Q: What does rev-vdW-DF2 give for COOH adsorbed on a (211) rhodium surface already carrying 1.7 acetylacetonate groups per square nanometer (1.78 nm² cell, acac: acetylacetonate) (remark: this method missed its lab check on clean surfaces)?
A: The reaction energy to form it from the gases H$_{2}$O, CH$_{4}$ and H$_{2}$ is 0.65 eV.